First-principles data

(101) face of α-cristobalite (SiO₂) bearing 4.9 single silanols (≡Si–OH) per square nanometre, reaction O-H* + BH3 → O-BH2* + H2 (first ligand exchange), 1.63 nm² cell | r2SCAN+rVV10 | dTS(H-H) for the new bond: 1.27 Å | TS bond length of the new B-O bond: 1.51 Å | TS bond length of the scissile O-H bond: 1.07 Å | TS bond length of the scissile B-H bond: 1.29 Å | lower bound for the imaginary frequency ν‡ at the saddle point: 398 cm-1
wurtzite-phase GaN(0001) capacitor with RuO₂-terminated SrRuO₃(001) top and bottom electrodes shorted together, 8 cation planes thick, cubic perovskite SrRuO3 strained to fit the film, single domain | LDA on r2SCAN+rVV10 geometries (remark: not checked against measurements; an electrode reconstructed; an interface reacted; a band edge may be pinned at the Fermi level) | out-of-plane electric field Ez inside the film (negative if antiparallel to P): -6.0 MV/cm
amorphous In-Ga-Zn-O (In:Ga:Zn = 3:1:2), O atom (bonded to 1 In, 1 Ga and 1 Zn; 3.88 Å from the defect) at interstitial H (charge -1; as H on metal; nearest metals In at 1.9 Å, In at 2.0 Å, Zn at 2.3 Å, Zn at 2.8 Å and In at 3.2 Å) | HSE06 on r2SCAN geometries (remark: such values missed their lab check; a learned potential made the glass; usually not the lowest form at this charge) | oxygen-17 quadrupolar coupling C_Q: 4.49 MHz
inward diffusion of C at the ferromagnetic Ni(111) surface, 2.1 C atoms/nm², from its most stable site on the surface to that up to 2.15 Å deep | RPBE + harmonic transition-state theory on rescaled rev-vdW-DF2 geometries and vibrations (remark: the same calculation in rev-vdW-DF2 missed its lab check) | log₁₀ k (T = 200 °C, k in s⁻¹): 5.8 | log₁₀ k (T = 300 °C, k in s⁻¹): 7.0 | log₁₀ k (T = 400 °C, k in s⁻¹): 7.9
Pd2Si (P-62m), Sb migration by the vacancy mechanism, on Pd's site, paired with a vacancy of Pd, rich limits set by the pure elements or spontaneous vacancies, ignoring other compounds | PBEsol on r2SCAN geometries (remark: the same calculation in r2SCAN missed its lab check; the whole cell distorts, so it may depend on the cell's size; an upper bound; diffusion in real samples may be far faster) | activation energy of diffusion with equilibrium vacancies, Pd-rich: 2.63 eV | activation energy of diffusion with equilibrium vacancies, Si-rich: 1.49 eV
CuAu-I ordered In₀.₅Ga₀.₅As (P4̄m2, tetragonal), pair made of Si at the In position and a vacant Ga site, In and Ga in alternate (001) planes (the real alloy is mostly random), charge -2, C1 symmetry, local vibrational mode: the 3rd highest of 3 | r²SCAN | fraction of the mode's kinetic energy localized on the defect's Si atom: 0.82 | fraction of the mode's kinetic energy on one As atom 2.45 Å from the defect Si atom: 0.09 | fraction of the mode's kinetic energy on one As atom 2.44 Å from the defect Si atom: 0.04 | polar angle θ of the displacement relative to c (defect Si): 53 degrees
clean monoclinic HfO₂(1̄11) surface, band of the antisymmetric Hf-O stretch of O bonded to three Hf and Mo (mixed with the Hf-F stretch of F bonded to Hf and Mo; one mode per cell) at the reacting site after the step MoF6 → MoF5* + F*, 1.3 nm² cell | r2SCAN+rVV10 (remark: other bonds also changed, which the equation doesn't show; the product may have lower forms; less sure, as it couples to atoms that were held) | fraction of the band's vibrational character from the assigned motion: 67 %
InP, pair made of Sn at the In position and a vacant In site, in its lowest form at each charge | r²SCAN | V_rel (q = -2, EF = VBM): -21.8 Å³ | relaxation volume of the defect with charge -2, electron chemical potential at the CBM: -49.2 Å³ | biaxial strain coefficient of the defect formation energy ((001) plane, tensile positive), lowest value over all orientations, charge state -2, Fermi energy at the valence-band edge: 78 meV/% | upper bound over defect orientations of the formation energy change per unit tensile biaxial strain in the (001) plane, charge -2, Fermi level at VBM: 88 meV/% | minimum ∂E_form/∂ε over orientations, uniaxial tension along [110] with lateral relaxation, charge state -2, Fermi level at Ev: 35 meV/% | maximum strain derivative of the defect formation energy over orientations, uniaxial tension along [110], charge state -2, Fermi level at the VBM: 44 meV/%
indium gallium oxide (amorphous, 1 In per 5 Ga), In atom (with a share of the trapped electrons; neighbours O at 2.15, 2.17, 2.19 and 2.44 Å; H at 1.89 Å; nearest metal Ga at 2.66 Å; 1.74 Å from the defect) at an O vacancy holding one H (charge -1; as H on metal; the missing O was bonded to 1 In and 2 Ga; nearest metals Ga at 1.6 Å, In at 1.7 Å, Ga at 2.2 Å, Ga at 3.3 Å and In at 3.4 Å) | r²SCAN (remark: such values missed their lab check, which had only other elements; a learned potential made the glass; metals trap two of the electrons, and in HSE06 such forms are almost never as stable as charge +1; includes a lasting rearrangement of the glass) | ¹¹⁵In NQCC (C_Q): -112 MHz | EFG tensor asymmetry: 0.88
Al(CH₃)Cl₂* fragmentation step giving AlCl₂* + CH₃* on an Co(0001) slab | harmonic transition-state theory on RPBE//rev-vdW-DF2 (remark: a bond is so stretched that an adsorbate may be little more than its pieces; the barrier may be far too high, as the path may not begin at the reactant's lowest pose; no saddle, as the path falls straight to the products) | log10 of the forward rate coefficient in s⁻¹ at 200 °C: 8.3 | log10 of the forward rate coefficient in s⁻¹ at 300 °C: 8.9 | log10 of the forward rate coefficient in s⁻¹ at 400 °C: 9.3
interstitial Mo in amorphous Zr₂Al₂O₇, charge +3, mean over cells | r²SCAN (remark: a learned potential made the glass) | distortion energy of the amorphous matrix in the initial state of migration: 5.38 eV
pristine MgO(100), one impact of a neutral 50 eV Ar atom, incident along the normal, on a line that passes 1.09 Å from O at the top and 1.11 Å from Mg at the top, slab at 0 K, depths below the host's highest atom, negative above it | r2SCAN molecular dynamics (remark: one trajectory, not a mean) | nearest-neighbor distance dNN of the projectile at 23.1 fs: 1.54 Å | nearest-neighbor distance dNN of the projectile at 32.2 fs: 1.98 Å | nearest-neighbor distance dNN of the projectile at 125.9 fs: 2.05 Å | nearest-neighbor distance dNN of the projectile at 169.5 fs: 2.38 Å | nearest-neighbor distance dNN of the projectile at 202.3 fs: 3.14 Å | nearest-neighbor distance dNN of the projectile at 234.2 fs: 4.41 Å
the gas-phase oxidative addition NbCp(CO)3 + CH4 → NbH(CH3)Cp(CO)3 | ωB97M-V//ωB97X-D3(BJ) | Eckart tunneling coefficient of the highest-lying transition state at 100 °C: 2 | Eckart tunneling coefficient of the highest-lying transition state at 200 °C: 1.5 | Eckart tunneling coefficient of the highest-lying transition state at 300 °C: 1.3 | Eckart tunneling coefficient of the highest-lying transition state at 400 °C: 1.2
polar orthorhombic Hf₀.₅Zr₀.₅O₂ (space group 29) with cation-site Ga at 12.5% and compensating O vacancies on 3.12% of the O sublattice, clamped to the polar phase's (001) plane at 0% biaxial strain, in its own lowest orientation, one quasi-random Hf14Zr14Ga4O62 cell | DFT-LDA (remark: not checked against measurements) | calculated energy gap (counting any defect levels): 3.80 eV
gas-phase ligand exchange SiH2I2 + Al(N(CH3)2)3 → SiHI2N(CH3)2 + AlH(N(CH3)2)2 | PW6B95-D3(BJ)//ωB97X-D3(BJ) (remark: not checked against measurements; the saddle lies below the separated products; part of the path wasn't followed, so the barrier may be higher; a far lower saddle may exist) | ΔH‡ (298 K, singlet, vs. separated reactants): -13.3 kJ/mol
third transition state in the aqueous cleavage of the Ti-O bond of Ti(OSiH3)2(OH)-OSiH3 (a cluster model of a silicate of Ti) by HF, 3 further explicit waters, etchant at 1 mol/L, a path on which the metal first binds the new group; at this point: Ti-O breaks | B3LYP-D4/C-PCM | Ti–O_LG distance (LG: leaving group): 3.224 Å | imaginary-mode frequency νi (magnitude): 49 cm-1
the reaction Si3H8* → SiH3SiH2* + SiH3* on Si-terminated Mo3Si(110) precovered with 3.7 N(CH3)2 per nm², 1.35 nm² cell | rev-vdW-DF2 (remark: the layer rearranges into a higher form than its reference, and a lower one may exist; the search may have missed a lower arrangement of the layer) | length of the breaking Si-Si bond at the TS: 3.40 Å | transition-state imaginary-mode wavenumber with immobile slab atoms, sign dropped: 33 cm-1 | total net Bader charge of the adsorbed species in the TS geometry: -0.52 e | ΔE_ZPE‡ for the forward reaction: 0.00 eV
bond-breaking step MoO₂Br₂* → MoO₂Br* + bromine adatom on molybdenum (321) with a preadsorbed CO density of 7.2 nm⁻², 1.11 nm² cell | r2SCAN+rVV10//rev-vdW-DF2 (remark: the same calculation in rev-vdW-DF2 missed its lab check on clean surfaces' barriers; the saddle has no imaginary mode on a rigid slab; the layer rearranges into a higher form than its reference, and a lower one may exist) | apparent activation energy relative to the gas-phase reactant: -4.34 eV
cubic Ta (Im3̄m, cubic), Ge on Ta's site at the ⟨100⟩ edge dislocation, Burgers vector ⟨100⟩, line along ⟨011⟩, glide plane (011), one defect per 9.3 Å of line | GGA-PBEsol | distance between Ge and its closest neighboring atom in the bulk: 2.85 Å | Lowdin charge of Ge, bulk: -0.45 e
tetragonal SrTiO₃ (I4/mcm, tetragonal), Ag at the Ti position, charge -1, spin 1, about C1 symmetry, nucleus: Ti with 6 O at 1.88 to 2.05 Å, 3.93 Å from the atom with the most spin, mean of 2 alike | DD-PBE0 on HSE06 geometries (remark: some of the distortion may be the host's own) | Voronoi spin population of the atom: 0.020 electrons
amorphous In-Ga-Zn-O (In:Ga:Zn = 1:3:2), Zn atom (bonded to 5 O; 2.88 Å from the defect) at interstitial H (charge +1; as a hydroxyl; nearest metals Zn at 2.3 Å, In at 2.6 Å, Ga at 2.8 Å, Zn at 2.9 Å and Ga at 2.9 Å) | r²SCAN (remark: such values missed their lab check; a learned potential made the glass; includes a lasting rearrangement of the glass) | ⁶⁷Zn quadrupolar coupling constant C_Q: -26.8 MHz | EFG tensor asymmetry: 0.49
GaAl7N8 (Cm), Nb on Ga's site, an ordered alloy | G₀W₀@r2SCAN + r2SCAN relaxation energies (remark: less sure for a partly filled d or f shell; the host's gap may be too narrow; not converged with the cell's size; not checked against measurements) | trap level Et − Ev (2+/+): 3.04 eV
β-Si₃N₄(0001) with respective NH₂ and NH surface densities of 6.0 and 6.0 nm⁻², reaction N-Ta(NtBu)(NEt2)2* + N2H4 → N-Ta(NtBu)(NEt2)(NHNH2)* + HNEt2 (co-reactant's ligand exchange; following N-H* + Ta(NtBu)(NEt2)3 → N-Ta(NtBu)(NEt2)2* + HNEt2; the grafted Ta is bonded to one NH of the surface), 1.50 nm² cell | rev-vdW-DF2//r2SCAN+rVV10 (remark: not checked against measurements) | energy change on reactant adsorption (adsorbed minus separated): -0.48 eV | E(separated products) − E(separated reactants): -0.31 eV | reaction energy ΔE from non-interacting reactants to adsorbed products, desorption not included: 0.03 eV
cubic NiSi₂ (Fm3̄m, cubic), added Ge atom, having taken the site of one Si, which it pushed off | LAK + defect scattering theory (remark: not checked against measurements; the real crystal may never be dilute in its defects; less reliable, as a host atom has left its site) | Δρ0/c in the dilute limit: 27.5 μΩ cm per at.%